{"compound": "CsKPbF6", "space_group": "P3m1, #156", "method": "DFT (r2SCAN)", "remark": "doubtful: the cell and its end members may not have kept one structure", "energy relative to the composition-weighted average of Cs2PbF6 and K2PbF6 in their P-3m1 forms [meV/atom]": 17.03}